First-principles data

compound  symmetry  method  remark  lowest optical phonon at the zone centre (negative if imaginary) [cm⁻¹]  mean lattice thermal conductivity at 300 K [W/(m K)]  mean lattice thermal conductivity at 300 K with a single isotope of each element [W/(m K)]
GeTiO4  Cmmm, No. 65  DFT (r2SCAN)  doubtful: two programs disagree under PBEsol  118.7  20.30  20.64